{"formula": "ZrCu2Si2", "sg": "I4/mmm", "xc": "r2SCAN meta-GGA", "mean atomic volume [Å3/atom]": 14.2}
{"formula": "double perovskite barium yttrium tantalate", "sg": "Fm3̄m, no. 225", "case": "(100)-oriented surface", "xc": "r2SCAN meta-GGA", "surface energy σ [J m-2]": 1.14}